First-principles data

When Ag4MgPd3O8 (C2/m) is calculated with r²SCAN, the enthalpy of formation is -0.73 eV atom⁻¹.

When CaSn3Te4 (I4/mmm, #139) is calculated with r²SCAN+rVV10, the minimum Ca–Te interatomic distance is 3.17 Å and the minimum Sn–Te interatomic distance is 3.17 Å.

We ran r²SCAN on YMgCu2 (Fm-3m, #225) and found that its Drude plasma energy ħΩ_p is 5.66 eV, its root mean square (RMS) electron velocity on the Fermi surface is 5.60 ×10⁵ m/s and its product of electrical resistivity ρ and carrier mean free path λ is 9.31 ×10⁻¹⁶ Ω m².

We ran r²SCAN+rVV10 on C2H12N6O8S2Zn (I-42d, #122) and found that its enthalpy of formation is -0.83 eV atom⁻¹.

When La2YRhPd2Sn3 (Amm2, #38) is calculated with r²SCAN, the tin 5p occupation number per atom is 2.8 and the centroid of the occupied Sn 5p PDOS (EF = 0) is -2.51 eV.

When ZrIr3Al2 (P4/mmm, #123) is calculated with r²SCAN, the enthalpy of formation is -1.02 eV atom⁻¹.

We ran r²SCAN on BaMgAgGa2 (Imm2, #44) and found that its reflectance dip wavelength is 700 nm and its reflectance at the dip is 49 %.

We ran r²SCAN+rVV10 on PdAgSb6 (C2/m, #12) and found that its EFG Vzz (Pd) is 0.63 ×10²¹ V/m², its ηQ(Pd) is 0.69, its absolute value of eQV_zz/h at the palladium nucleus is 10.0 MHz, its highest nuclear quadrupole resonance frequency of palladium is 2.78 MHz, its EFG Vzz (Ag) is 2.56 ×10²¹ V/m² and its ηQ(Ag) is 0.22.

When Rb4Cd2PbSn (Amm2, #38) is calculated with r²SCAN shifted to the HSE06 gap, the computed offset of the absorption onset above the band gap is 0.33 eV, the direct absorption onset at α = 10 μm⁻¹ is 1.56 eV, the coefficient of direct absorption for 589 nm light is 61 per μm and the ideal solar conversion efficiency of a 0.5 micron thick PV cell without phonon-assisted absorption is 9.7 %.

When Cs2La2Ti3O10 (Fmm2, #42) is calculated with r²SCAN, the splitting of the top two valence bands is 0.00 eV.

When YFeCoSi2 (I-4m2) is calculated with r²SCAN, the volume magnetization μ0M is 0.035 T and the spin polarization at EF is -11 %.

When Y2NiRuO6 (P21/c, #14) is calculated with r²SCAN+U, the net spin moment is 0.00 Bohr magnetons per atom.

When Pd7Ge (Fm-3m, #225) is calculated with r²SCAN, the mean Bader atomic volume of palladium is 15.0 Å^3 and the mean Bader atomic volume of germanium is 13.7 Å^3.

When Ca2Bi2O2Se3 (C2/m) is calculated with r²SCAN (remark: elastically unstable), the elastic modulus c44 is 12.5 GPa, the elastic modulus c55 is 28.3 GPa, the elastic modulus c66 is -6.5 GPa, the elastic modulus c15 is -1.6 GPa, the elastic modulus c25 is 7.2 GPa and the elastic modulus c35 is 8.4 GPa.

We ran r²SCAN on Sc6Sb3As2Se (C2/m, #12) and found that its minimum Sc–As interatomic distance is 2.74 Å, its minimum Sc–Se interatomic distance is 2.81 Å and its minimum Sc–Sb interatomic distance is 2.87 Å.

We ran r²SCAN on Pt5Cu2Si (Pbam, #55) and found that its spectral width of the indefinite-permittivity range is 0.00 eV and its mean imaginary part of the interband dielectric function from 800 to 2500 nm is 53.

When scheelite-type KReO4 is calculated with r²SCAN, the modulus of rigidity is 13.7 GPa, the Young's modulus is 34.9 GPa, the Poisson's ratio σ is 0.27, the density is 4.73 g/cc, the bulk modulus is 25.4 GPa and the universal anisotropy is 0.30. In experiments on it, the density is 4.68 g/cm³ (tetragonal) and the bulk modulus is 18 GPa.

We ran r²SCAN on ZrTaB2 (Amm2, #38) and found that its density of states at the Fermi level with spin-orbit coupling is 0.31 per eV per atom and its E_coh with spin-orbit coupling is 7.16 eV atom⁻¹.

When Ti5Co4Rh (P4/mmm) is calculated with r²SCAN, the average partial charge on titanium by Bader partitioning is 1.34 e, the average partial charge on cobalt by Bader partitioning is -1.30 e and the average partial charge on rhodium by Bader partitioning is -1.50 e.

When Ag2CdI2Br2 (Pmn21) is calculated with r²SCAN+rVV10, the mean Bader atomic volume of silver is 25.0 Å^3, the mean Bader atomic volume of cadmium is 21.8 Å^3, the mean Bader atomic volume of iodine is 44.8 Å^3 and the mean Bader atomic volume of bromine is 37.1 Å^3.

We ran r²SCAN on post-perovskite CaRuO3 and found that its elastic modulus c11 is 378 GPa, its elastic modulus c12 is 108 GPa, its elastic modulus c13 is 74.0 GPa, its elastic modulus c22 is 231 GPa, its elastic modulus c23 is 129 GPa and its elastic modulus c33 is 377 GPa.

We ran r²SCAN+rVV10 on C14H18BrNOS (P21, #4) and found that its elastic modulus c44 is 4.3 GPa, its elastic modulus c55 is 5.1 GPa, its elastic modulus c66 is 4.7 GPa, its elastic modulus c15 is 3.6 GPa, its elastic modulus c25 is 0.3 GPa and its elastic modulus c35 is 1.0 GPa.

We ran HSE06 on Ba2Ca2Sb2O (I4/mmm, #139) and found that its computed band gap Eg is 0.95 eV.

We ran r²SCAN on TiV4W2 (P1, #1) and found that its enthalpy of formation is -0.02 eV atom⁻¹.

We ran r²SCAN on EuP6N12H4 (Fmm2, #42) and found that its absolute value of eQV_zz/h at the hydrogen nucleus is 0.233 MHz and its highest nuclear quadrupole resonance frequency of hydrogen is 0.185 MHz.

When Cs4Pm3TmS8 (R-3m) is calculated with r²SCAN+rVV10, the energy above the hull (EAH) is 8 meV atom⁻¹ and the density is 4.86 g/cc.

When FePd12Al3 (P4/mmm, #123) is calculated with r²SCAN, the density of electronic states at εF is 0.72 per eV per atom.

When La3Ir2Cu2Ge4 (Immm, #71) is calculated with r²SCAN, the average partial charge on lanthanum by Bader partitioning is 1.53 e, the average partial charge on iridium by Bader partitioning is -0.91 e, the average partial charge on copper by Bader partitioning is -0.49 e and the average partial charge on germanium by Bader partitioning is -0.45 e.

When Zr3SnN (Cmcm, #63) is calculated with r²SCAN, the density of electronic states at εF is 0.39 per eV per atom.

When Rb2CaSn2Se4 (C2/m) is calculated with r²SCAN+rVV10, the average partial charge on rubidium by Bader partitioning is 0.80 e, the average partial charge on calcium by Bader partitioning is 1.50 e, the average partial charge on tin by Bader partitioning is 0.71 e and the average partial charge on selenium by Bader partitioning is -1.13 e.

When Na10Co4O9 (P-1, #2) is calculated with r²SCAN+U, the enthalpy of formation is -1.42 eV atom⁻¹.

We ran r²SCAN on LuThPt2 (Amm2, #38) and found that its absolute value of eQV_zz/h at the thorium nucleus is 388 MHz and its highest nuclear quadrupole resonance frequency of thorium is 116 MHz.